Simulation summary

hydroxylated monoclinic ZrO₂ (1̄11) surface with a bridging OH density of 4.5 nm⁻², reaction O-H* + Si(nPr)(OMe)3 → O-Si(nPr)(OMe)2* + MeOH (Si(nPr)(OMe)3 = trimethoxy(propyl)silane), 1.33 nm² supercell; rev-vdW-DF2//r²SCAN+rVV10 (remark: r2SCAN+rVV10 missed its lab check on barriers; includes a rearrangement of the surface); reaction barrier from the adsorbed state 0.42 eV
N-Ga2Al dangling bond near the polar Al₀.₂₅Ga₀.₇₅N/Si₃N₄ interfaces, 0.8 Å into the Al0.25Ga0.75N from interface 2, the N face, (000-1), of Al0.25Ga0.75N against Si3N4, total charge +1, reaction: N-H + H on an anion → bare N + H2; HISS (remark: one path at one site in one model; an end point may not be fully relaxed; more than one step, with one saddle converged; the path dips below its start; a lower spin state wasn't relaxed; not checked against measurements); forward energy barrier 6.14 eV
amorphous In-Ga-Zn oxide (In:Ga:Zn = 2:1:1), H atom (of a hydroxyl; nearest O at 0.966 and 2.40 Å; its O has Ga at 1.89 Å (which has 4 O), In at 2.22 Å (6 O)) at interstitial H (charge +1; as a hydroxyl; nearest metals Ga at 2.5 Å, In at 2.7 Å, In at 3.0 Å, In at 3.3 Å and Zn at 3.5 Å); r2SCAN (remark: such values missed their lab check, which had only other elements; a learned potential made the glass); ²H quadrupolar coupling constant (C_Q) 0.298 MHz; asymmetry parameter η of the electric field gradient tensor 0.04
gas-phase reaction SiH2(NEt2)2 + H2O → SiH2(NEt2)(OH) + HNEt2; transition-state theory on ωB97M-V//PBE0-D3(BJ) (remark: not checked against measurements; the barrier from the reactants' complex may be much higher); lg(k′/s⁻¹) at 200 °C and 100 Pa coreactant partial pressure, pseudo-first-order -5.8; lg(k′/s⁻¹) at 300 °C and 100 Pa coreactant partial pressure, pseudo-first-order -4.5; lg(k′/s⁻¹) at 400 °C and 100 Pa coreactant partial pressure, pseudo-first-order -3.6
clean Si(001)-2×1, band of the Si-H stretch of SiH bonded to three Si (one mode per cell) at the reacting site after the step Ge2H6(g) → Ge2H5* + H* (at neighbouring atoms of two dimers in one row (bare Si and bare Si)), 2.4 nm² cell; PBEsol (remark: not checked against measurements; the product may have lower forms); out-of-plane IR intensity per cell 12 km/mol
gas-phase reaction PCl3 + HF → PFCl2 + HCl; PBE0-D3(BJ); size of the imaginary frequency along the reaction coordinate at the transition state 223 1/cm; d(F-H) of the breaking bond in the transition state 0.984 angstrom; d(P-Cl) of the breaking bond in the transition state 2.452 angstrom; Cl-H distance of the forming bond at the TS 1.810 angstrom; P-F distance of the forming bond at the TS 2.200 angstrom
the gas-phase dissociation POI → PI + O; PBE0-D3(BJ)//ωB97X-D3(BJ) (remark: not checked against measurements); D_0 6.05 eV
OH-terminated amorphous SiO₂ (4.1 OH nm⁻²), Mo(CO)6 adsorbed on a full inhibitor layer of 1,3-dimethylimidazol-2-ylidene (bound by IMe + H* → C5H9N2*; 0.7 per nm²), 1.45 nm² surface unit cell, gas-phase pressure of 10 Pa; transition-state theory on ωB97M-V//r²SCAN+rVV10 (remark: not checked against measurements; one patch of a glass that a learned potential made; the slab has a lower form; with estimated vibrations); log10 θeq of the intact molecule at 250 °C, neglecting reactions -7.2
slab model of the tetragonal HfO₂ (101) surface (P42/nmc, free-standing, 5 cation layers), indices based on a 3.6 × 3.6 × 5.2 Å unit cell, 2×1 in-plane supercell, no adsorbates; r²SCAN+rVV10 (remark: not checked against measurements); E_surf (mean of both faces) 1.56 J m⁻²; excess energy over the monoclinic bulk crystal (space group P21/c) 562.0 meV per cation; energy of the parent bulk crystal relative to the bulk monoclinic (P21/c) phase 127.8 meV per cation; absolute vacuum-level difference between the two surfaces 0.00 eV
low-density non-crystalline InGaZnO₄ (mass density 5.53 g/cm³), O atom (of those within 4 Å) whose 1s level changes most at an O vacancy (charge 0); r²SCAN with half a core hole (remark: such values missed their lab check; a learned potential made the glass; some sites may ionize in a larger cell; some sites include a lasting rearrangement of the glass); site-averaged oxygen K-edge X-ray absorption centroid shift (16 sites, each referenced to the same atom without the defect) -0.02 eV; O K-edge XAS center-of-mass shift relative to the same atom with no defect (bottom of the range over 16 sites) -0.44 eV; shift of the intensity-weighted mean energy of the oxygen K-edge absorption from the same atom's defect-free value, maximum over 16 sites 0.30 eV; 1σ spread in the O K-edge centroid shift across 16 sites 0.18 eV; mean O K-edge XAS centroid shift for the 3 sites bonded to 2 Ga and 1 Zn, relative to the same atom in the defect-free structure 0.04 eV; shift of the centroid of the O K-edge absorption (relative to the same atom without the defect, mean over the 5 sites where it's bonded to 1 In, 1 Ga and 1 Zn) -0.11 eV
c-boron monoarsenide, carbon in an interstitial position (Cᵢ); HSE06 (remark: a lower state may be missing; this method missed its lab check); (0/+) CTL above the VBM 0.79 eV; (0/+) CTL below the CBM 1.04 eV; (−/0) CTL above the VBM 1.03 eV; (−/0) CTL below the CBM 0.80 eV
4H-carborundum, vacancy-oxygen pair (V_Si–Oᵢ), 4H polytype, charge -1, spin 1/2, on the hexagonal site of Si, about Cs symmetry, nucleus: C with 3 Si at 1.79 Å, 3.45 Å from the atom with the most spin; r²SCAN on HSE06 geometries; site spin magnetisation (Voronoi-cell integration) 0.091 electrons